DFT-r2SCAN gives a Zr-for-Si substitution paired with a Zr-for-Si substitution in alpha-quartz silica (space group P3₂21) (M_tot = 0 μ_B at q = 0, M_tot = 1 μ_B at q = -1, metastable state at q = -1) (remark: the same atoms are lower as another defect; the pair isn't bound at some charges; one vibration describes it poorly; such values missed their lab check) a Huang–Rhys factor for lattice relaxation after the charge-state change -1 → 0, evaluated in charge state 0 of 65, a 1D effective phonon energy ħΩ, charge 0, 0/-1 CCD of 16 meV, a 1D effective phonon energy ħΩ, charge -1, 0/-1 CCD of 17 meV and a PL FWHM (0 K, hole capture, initial charge -1) of 0.54 eV.

DD-r2SCAN predicts that a Zr self-interstitial in m-zirconia (M_tot = 0 μ_B at q = 0, M_tot = 1 μ_B at q = -1, metastable state at q = 0) (remark: a lower electronic state was found; one vibration describes it poorly; such values missed their lab check) has a Huang–Rhys factor for lattice relaxation after the charge-state change -1 → 0, evaluated in charge state 0 of 35, a 1D effective phonon energy ħΩ, charge 0, 0/-1 CCD of 14 meV and a 1D effective phonon energy ħΩ, charge -1, 0/-1 CCD of 22 meV.

HISS gives a N self-interstitial paired with an As-for-N substitution in wurtzite gallium nitride (total spin moment of 0 μB in the +3 charge state and 1 μB in the +2 charge state) (remark: it has rearranged away from the named sites; one charge is never the lowest (negative U); one vibration describes it poorly; such values missed their lab check) a Huang–Rhys factor for lattice relaxation after the charge-state change +2 → +3, evaluated in charge state +3 of 63, a 1D effective phonon energy ħΩ, charge +3, +3/+2 CCD of 29 meV and a 1D effective phonon energy ħΩ, charge +2, +3/+2 CCD of 17 meV.

DD-r2SCAN predicts that a missing As atom paired with a Te-for-As substitution in ZB gallium arsenide (total spin moment of 1 μB in the +1 charge state and 0 μB in the 0 charge state) (remark: one charge is never the lowest (negative U); one vibration describes it poorly; from an extrapolated curve; such values missed their lab check) has a Huang–Rhys factor for lattice relaxation after the charge-state change 0 → +1, evaluated in charge state +1 of 50.

DFT-r2SCAN predicts that H in an interstitial position in cuprous oxide (space group Pn-3m) (M_tot = 0 μ_B at q = +1, M_tot = 1 μ_B at q = 0, metastable state at q = 0) (remark: one vibration describes it poorly; such values missed their lab check) has a Huang–Rhys factor for lattice relaxation after the charge-state change 0 → +1, evaluated in charge state +1 of 27, a 1D effective phonon energy ħΩ, charge +1, +1/0 CCD of 15 meV and a 1D effective phonon energy ħΩ, charge 0, +1/0 CCD of 12 meV.

HISS predicts that a Fe-for-La substitution in hexagonal lanthanum oxide (total spin moment of 4 μB in the -1 charge state and 3 μB in the -2 charge state) (remark: it has rearranged away from the named sites; a lower electronic state was found; one vibration describes it poorly; such values missed their lab check) has a Huang–Rhys factor for lattice relaxation after the charge-state change -2 → -1, evaluated in charge state -1 of 44, a 1D effective phonon energy ħΩ, charge -1, -1/-2 CCD of 38 meV, a Huang–Rhys factor for lattice relaxation after the charge-state change -1 → -2, evaluated in charge state -2 of 66 and a 1D effective phonon energy ħΩ, charge -2, -1/-2 CCD of 19 meV.

DD-r2SCAN predicts that Pt in an interstitial position in α-alumina (space group R-3c) (M_tot = 0 μ_B at q = 0, M_tot = 1 μ_B at q = -1, metastable state at q = 0) (remark: one charge is never the lowest (negative U); one vibration describes it poorly; such values missed their lab check) has a Huang–Rhys factor for lattice relaxation after the charge-state change -1 → 0, evaluated in charge state 0 of 57, a 1D effective phonon energy ħΩ, charge 0, 0/-1 CCD of 23 meV, a 1D effective phonon energy ħΩ, charge -1, 0/-1 CCD of 26 meV and a PL FWHM (0 K, hole capture, initial charge -1) of 0.54 eV.

DFT-HSE06 predicts that B on Si's site next to a vacancy of N in beta-Si3N4 (space group P63/m) (on the N site with 3 Si neighbours at a mean 1.73 Å, net spin 1 μB at charge -1 and 0 μB at charge -2) (remark: one charge is never the lowest (negative U); the pair isn't bound at some charges; one vibration describes it poorly; such values missed their lab check) has a Huang–Rhys factor for lattice relaxation after the charge-state change -2 → -1, evaluated in charge state -1 of 42, a 1D effective phonon energy ħΩ, charge -1, -1/-2 CCD of 42 meV, a Huang–Rhys factor for lattice relaxation after the charge-state change -1 → -2, evaluated in charge state -2 of 33, a 1D effective phonon energy ħΩ, charge -2, -1/-2 CCD of 50 meV and a PL FWHM (0 K, hole capture, initial charge -2) of 0.56 eV.